DFT results

At the r2SCAN+rVV10 level, clustered-dopant tetragonal (P42/nmc) ZrO$_{2}$ with Al on 12.5% of cation sites and compensating vacancies on 3.12% of O sites, the dopants sitting on neighbouring sites (Zr$_{28}$Al$_{4}$O$_{62}$ supercell, cell shape and volume relaxed to zero stress) shows a ρ of 5.716 g/cc and an effective polar phonon frequency of 241 cm-1. According to DFT-PBEsol, random substitution of tungsten by vanadium in cubic tungsten (space group Im$\bar{3}$m, no. 229) (concentration of 6.0 per 100 host sites) has a mass density of 19.0 g/cc and a ΔV/V$_{0}$ vs. the defect-free crystal with equal site count (uncertainty ≥ 0.5 percentage points) of -1.1 %. According to r2SCAN+rVV10, polar orthorhombic (Pca21) Hf$_{0.75}$Zr$_{0.25}$O$_{2}$ with Ge on 6.25% of the cation sites (fully relaxed Hf$_{23}$Zr$_{7}$Ge$_{2}$O$_{64}$ supercell, one special quasi-random structure) has a ρ of 9.229 g/cc and an effective polar phonon frequency of 296 cm-1. According to rev-vdW-DF2, solid C7H20BNOSi (SMILES [BH3-][N+]1([Si](C)(C)C)CCOCC1) (molecular crystal, space group P21/c, 4 formula units per primitive cell) has a mass density of 1.101 g/cc, a lattice parameter along the unique axis of 11.517 Å and a lowest optical phonon frequency ω$_{opt}$(Γ) of 30 cm-1. At the DFT-PBEsol level, antimony atoms randomly occupying aluminum lattice sites in cubic ruthenium aluminide (space group Pm$\bar{3}$m, no. 221) (concentration 12% on the aluminum sublattice, 6.1 per 100 sites overall) shows a mass density of 8.54 g/cc and a ΔV/V$_{0}$ vs. the defect-free crystal with equal site count (uncertainty ≥ 0.5 percentage points) of 2.9 %. According to DFT-PBEsol, gallium atoms randomly occupying aluminum lattice sites in cubic scandium trialuminide (space group Pm$\bar{3}$m, no. 221) (concentration 8% on the aluminum sublattice, 5.8 per 100 sites overall) has a mass density of 3.34 g/cc and a ΔV/V$_{0}$ vs. the defect-free crystal with equal site count (uncertainty ≥ 0.5 percentage points) of -0.5 %. According to r2SCAN+rVV10, Pca2₁ HfO$_{2}$ with 12.5% Y on cation sites, compensated by vacancies on 3.12% of O sites ((111) growth plane, -2% biaxial strain, disorder represented by a single quasi-random Hf$_{28}$Y$_{4}$O$_{62}$ supercell) has a ρ of 9.905 g/cc and an effective polar phonon frequency of 304 cm-1. According to DFT-r2SCAN, amorphous Sn_2Zn_1O_x (remark: a learned potential made the glass; this method missed its lab check) has a density of 6.33 g/cm³.